DFT results

MoTaCN in P3m1, no. 156, 6% unlike-species pairs, P3m1 ordering by DFT-r2SCAN => theoretical bandgap energy 0.00 eV
Hg3Cd2S2Se3 in Cm, no. 8, -2.4% (100) biaxial strain by MACE-MPA-0 (machine-learned potential) => volume 28.4 Å3/atom
Zn2Pt2Co2ZrHf in P-4m2, no. 115 by TM => theoretical bandgap energy 0.00 eV
CuSrSe2 in P4/mmm, no. 123 by DFT-PBEsol => average DOS within approximately ±0.2 eV of the Fermi level 0.292 states/eV per atom, mean Fermi velocity ⟨vF⟩ 7.358 10⁵ m/s
YLaMgO4 in Aem2, no. 39 by DFT-r2SCAN => calculated density 5.766 g/cc, average nearest-neighbor distance 2.095 Å, lattice parameter a 5.580 Å, length of lattice vector b 5.428 Å, unit cell dimension c 12.02 Å, mean Y-site bond distance (CN = 4) 2.305 Å
Ni2Mo3Nb3 in P4mm, no. 99 by MACE-MPA-0 (machine-learned potential) => heat of formation 0.03 eV/atom
copper(I) ferrite in C2/m, no. 12, +2.4% (001) biaxial strain by DFT-PBEsol (remark: doubtful) => elastic strain energy 4.801 meV per atom
Pd12VTi2 in I4/m, no. 87 by DFT-r2SCAN => calculated density 10.58 g/cc, average nearest-neighbor distance 2.741 Å, lattice parameter a 6.207 Å, unit cell dimension c 11.60 Å, mean Ti-site bond distance (CN = 12) 2.757 Å
Au4Pb in I4/m by r²SCAN+SOC => volume 19.9 Å3/atom
Mn3FeCo4 in P4/mmm by rVV10 => heat of formation -0.03 eV/atom
Li2AgAsI6 in R-3, at 6 GPa by WC => theoretical lowest direct bandgap 1.930 eV
Nb2LiNaS4 in P-3m1, no. 164 by DFT-HSE06 => heat of formation -1.44 eV/atom